Calculated properties

compound	case	method	remark	result
hydroxylated monoclinic HfO2(001), with 7.6 bridging OH per nm², after replacing 5.7 OH per nm² by Br	lateral cell area of 1.05 nm²	r2SCAN+rVV10	from a provisional projection	mean ICOHP of the intact back bonds to O before the modification (surface Hf bonded to 1 Br of the added atoms) -4.53 eV; mean ICOHP of the intact back bonds to O after the modification (surface Hf bonded to 1 Br of the added atoms) -4.96 eV
Cl-substituted rutile TiO2(110) (initially bare, 7.8 O/nm² replaced, 2 Cl per O)	lateral cell area of 1.15 nm²	r2SCAN+rVV10	a rebuilt layer, which a real surface needn't reach; from a provisional projection; sensitive to the slab's thickness	mean ICOHP of the intact back bonds to O before the modification (surface Ti bonded to 1 Cl of the added atoms) -4.34 eV; mean ICOHP of the intact back bonds to O after the modification (surface Ti bonded to 1 Cl of the added atoms) -4.57 eV
rearranged OH-terminated amorphous InGaZnO4 with 3.4 OH/nm² replaced by F	lateral cell area of 1.16 nm²	r2SCAN+rVV10	from a provisional projection; one patch of a glass that a learned potential made	mean ICOHP of the intact back bonds to O before the modification (surface Ga bonded to 1 F of the added atoms) -6.31 eV; mean ICOHP of the intact back bonds to O after the modification (surface Ga bonded to 1 F of the added atoms) -6.38 eV
hydroxyl-terminated MgO(111) slab (13.1 bridging OH/nm²) that has adsorbed 8.7 HF/nm²	lateral cell area of 0.92 nm²	r2SCAN+rVV10	a rebuilt layer, which a real surface needn't reach; from a provisional projection	mean ICOHP of the intact back bonds to O before the modification (surface Mg bonded to 2 F of the added atoms) -1.39 eV; mean ICOHP of the intact back bonds to O after the modification (surface Mg bonded to 2 F of the added atoms) -1.40 eV
TiN(111), with a full layer of O in the places of the next N, after adsorbing 6.5 Cl per nm²	lateral cell area of 0.93 nm²	r2SCAN+rVV10	a rebuilt layer, which a real surface needn't reach; from a provisional projection	mean ICOHP of the intact back bonds to O before the modification (lifted surface Ti bonded to 1 Cl of the added atoms) -4.21 eV; mean ICOHP of the intact back bonds to O after the modification (lifted surface Ti bonded to 1 Cl of the added atoms) -5.64 eV
initially clean, siloxane-terminated α-quartz SiO2(0001) with 0.7 O/nm² replaced by F (2 F per O)	lateral cell area of 1.44 nm²	r2SCAN+rVV10	from a provisional projection	mean ICOHP of the intact back bonds to O before the modification (surface Si bonded to 1 F of the added atoms) -9.12 eV; mean ICOHP of the intact back bonds to O after the modification (surface Si bonded to 1 F of the added atoms) -9.18 eV